DFT results

At the r2SCAN on HSE06 geometries level, the point defect Ag_{Zn} in B4 zinc monoxide (charge 0, spin 1/2, about C3v symmetry, nucleus: Zn with 4 O at 1.95 to 1.98 Å, 3.23 Å from the atom with the most spin, mean of 3 alike) (remark: the isotropic part lacks core polarization) shows a ⁶⁷Zn Fermi contact parameter a of -4.31 MHz and a b(⁶⁷Zn) (hyperfine convention A∥ = a + 2b) of 0.99 MHz.

According to r2SCAN on HSE06 geometries, the point defect Zn_{Ga} in indium gallium zinc oxide in P2/m (Ga and Zn ordered in rows, charge +1, spin 1, about Cs symmetry, nucleus: Zn with 4 O at 1.94 to 1.99 Å, 2.47 Å from the atom with the most spin, mean of 2 alike) (remark: a mean over unlike nuclei or directions; the isotropic part lacks core polarization) has a ⁶⁷Zn Fermi contact parameter a of -13.4 MHz and a b(⁶⁷Zn) (hyperfine convention A∥ = a + 2b) of 2.75 MHz.